* magnesium rhodium boride MgRh6B5 (C2/m, no. 12): DFT-r2SCAN states at the Fermi level per eV per atom of its element (Rh 4d) 0.32, states at the Fermi level per eV per atom of its element (B 2p) 0.083
* Sc2FeGe2 (C2/m): DFT-r2SCAN states at the Fermi level per eV per atom of its element (Sc 3d) 0.51, states at the Fermi level per eV per atom of its element (Fe 3d) 0.58, states at the Fermi level per eV per atom of its element (Ge 4s) 0.008, states at the Fermi level per eV per atom of its element (Ge 4p) 0.11
* Mg8Pt (I4/mmm): DFT-r2SCAN unscreened plasma energy of free electrons 6.02 eV, least unscreened plasma energy over polarisations 5.76 eV, lowest plasmon 11.55 eV, plasmonic quality −ε1/ε2 at 633 nm 1.2, sunlight absorbed by an opaque piece 20 %, daylight through a 10 nm film 19 %
* Zr4Au2In5 (P2/m): DFT-r2SCAN unscreened plasma energy of free electrons 3.26 eV, least unscreened plasma energy over polarisations 2.09 eV, lowest plasmon 13.49 eV, sunlight absorbed by an opaque piece 44 %, daylight through a 10 nm film 22 %, width of hyperbolic range 0.00 eV
* Fe2Rh3Ir5 intermetallic (C2/m, no. 12): DFT-r2SCAN mean Bader charge (Fe) 0.76 e, mean Bader charge (Rh) -0.07 e, mean Bader charge (Ir) -0.26 e
* MnP-type ZrTe (Pnma): DFT-HSE06 theoretical band gap with spin-orbit coupling 0.00 eV
* Sr3LaMnCrO8 (Amm2, no. 38): r2SCAN+U effective density of valence states at 300 K 1.7e+20 per cm³, distance to the next valence band of its spin 0.27 eV, distance to the valence top of the other spin 1.11 eV
* La2RuIn (Amm2): DFT-r2SCAN reflectance (450 nm) 55 %, reflectance (550 nm) 58 %, reflectance (633 nm) 57 %, reflectance (650 nm) 57 %
* CaPd8Pt4 intermetallic (I4/mmm, no. 139): DFT-r2SCAN mean Bader basin volume (Ca) 13.3 Å³, mean Bader basin volume (Pd) 16.5 Å³, mean Bader basin volume (Pt) 17.4 Å³
* Sr2MgAg3In4 intermetallic (P-4m2, no. 115): DFT-r2SCAN field gradient Vzz (Sr) 2.72 ×10²¹ V/m², field gradient's asymmetry (Sr) 0.18, quadrupole coupling size (Sr) 20.0 MHz, highest NQR line (Sr) 3.33 MHz, field gradient Vzz (Mg) -0.64 ×10²¹ V/m², field gradient's asymmetry (Mg) 0.00
* CsScCl3 (P63/mmc): r2SCAN+rVV10 absorption of a small sphere in water (400 to 700 nm) 1.8 μm²/μm³, absorption of a small sphere in water (700 to 1350 nm) 17 μm²/μm³
* Cr3CoN (Cmcm): DFT-r2SCAN magnetic moment 0.00 μB per atom